DFT results

- monoclinic Au$_5$Zn$_2$Al$_2$ (space group C2/m, no. 12), (001) slab, slab thickness = 10.4 Å: r2SCAN+SOC (remark: doubtful: it includes the strain energy of another functional's geometry) surface energy 0.66 J/m2
- triclinic Ge$_3$STe$_2$ (space group P1, no. 1), P atom occupying a S lattice site (PS) (site 2 of 2), substituted fraction x = 1/8: DFT-r2SCAN calculated widest gap near the Fermi level 0.365 eV, calculated gap between filled and empty levels 0.000 eV
- Sc5Pd4Ge6 (space group C2/m), neutral Sc vacancy (13-fold site), 30-atom cell: DFT-r2SCAN density of states within about 0.4 eV of the Fermi level 0.399 states/eV per atom
- orthorhombic Ag$_2$HgSI$_2$ (space group Cmc2$_1$, no. 36), (100) slab, slab thickness = 20.3 Å: DFT-HSE06 calculated smallest direct gap 2.457 eV
- orthorhombic Hf$_5$NbPd$_4$Al$_6$ (space group Amm2, no. 38): DFT-PBEsol formation energy -0.50 eV/atom
- orthorhombic Fr$_2$CdTe$_2$ (space group Ibam, no. 72), Cu atom occupying a Cd lattice site (CuCd), substituted fraction x = 1/6: DFT-HSE06 lattice constant a 8.073 Å, lattice constant b 15.71 Å, lattice constant c 7.529 Å, mean distance from the doped site to its 4 nearest neighbours 2.698 Å, change in volume per atom -1.222 %
- VNbMo2O10 (space group P4mm), neutral Mo vacancy, 28-atom cell: DFT-HSE06 density of states within about 0.4 eV of the Fermi level 0.079 states/eV per atom, spin polarisation near the Fermi level -100 %, net spin moment of the cell 2 μB, largest spin moment on one atom 0.357 μB
- hexagonal MoVS$_2$Se$_2$ (space group P-6m2, no. 187): vdW-DF2 density of states within about 0.4 eV of the Fermi level 0.316 states/eV per atom, spin polarisation near the Fermi level -36.88 %, largest spin moment on one atom 0.909 μB
- trigonal Zr$_3$Co$_2$PdAl$_3$ (space group P31m, no. 157), neutral antisite Al on the Zr sublattice (AlZr), supercell size: 27 atoms: DFT-r2SCAN density of states within about 0.4 eV of the Fermi level 0.581 states/eV per atom
- monoclinic CuHg$_2$GaTe$_3$S (space group Cm, no. 8): SevenNet-0 (machine-learned potential) volume 29.8 Å³/atom
- cubic Sr$_2$CoNbO$_6$ (space group Fm-3m, no. 225), Rb atom occupying a Sr lattice site (RbSr), substituted fraction x = 1/8: DFT-r2SCAN (remark: doubtful: the cells may be in different spin or electronic states, so their differences needn't come from the stated change) net spin moment of the cell 17 μB
- orthorhombic Sc$_6$Ru$_5$Ge (space group Immm, no. 71): DFT-PBEsol volume 16.2 Å³/atom
- Li2HgSiSe4 (space group I-42m), neutral Li vacancy, 32-atom cell, from the pure elements: DFT (LDA) (remark: doubtful: it includes the strain energy of another functional's geometry) formation energy 3.24 eV
- monoclinic ordered In$_{0.375}$Ga$_{0.5}$Al$_{0.125}$As (space group Pm, no. 6): DFT-HSE06 mean distance from In to its 4 nearest neighbours 2.601 Å
- tetragonal Cs$_2$Lu$_2$Bi$_2$S (space group I4/mmm, no. 139), neutral Bi vacancy (VBi), 35-atom cell, chemical potentials of the pure elements: DFT-HSE06 (remark: doubtful: it includes the strain energy of another functional's geometry) formation energy 2.54 eV
- rhombohedral Fe$_6$Co (space group R-3m, no. 166), (0001) slab, slab thickness = 5.7 Å: BEEF-vdW net magnetic moment 2.50 μB/atom
- tetragonal NbRu$_3$Co$_2$Al$_4$ (space group P4mm, no. 99), (110) slab, slab thickness = 4.2 Å: DFT-PBEsol net magnetic moment 0.16 μB/atom
- monoclinic Sr$_2$ScZrO$_6$ (space group P2$_1$/c, no. 14): DFT-r2SCAN volume 13.8 Å³/atom
- orthorhombic Cu$_3$BiS$_4$ (space group Pmn2$_1$, no. 31), (110) slab, slab thickness = 9.9 Å: DFT-HSE06 work function 5.36 eV
- tetragonal MnNiZn$_6$ (space group P4/mmm, no. 123), Co atom occupying a Ni lattice site (CoNi), substituted fraction x = 1/4: DFT-r2SCAN substitution energy 0.48 eV
- A15 Mo3Si (space group Pm-3n), Nb substituting for Si, 12.5% Nb: DFT-r2SCAN density of states within about 0.4 eV of the Fermi level 0.524 states/eV per atom
- trigonal RuRh$_2$Ga$_3$ (space group P-3m1, no. 164), (10-10) slab, slab thickness = 3.7 Å: SevenNet-l3i5 (machine-learned potential) surface energy 1.76 J/m2
- tetragonal Ni$_2$AuCu (space group I-4m2, no. 119), neutral Ni vacancy (VNi) (site 1 of 2), supercell size: 32 atoms: r2SCAN+rVV10 density of states within about 0.4 eV of the Fermi level 0.844 states/eV per atom, spin polarisation near the Fermi level -61.30 %, net spin moment of the cell 9.145 μB, largest spin moment on one atom 0.735 μB
- triclinic CrGe$_2$F$_6$ (space group P-1, no. 2), two-dimensional crystal, 2 layers thick: HISS ionization energy 6.12 eV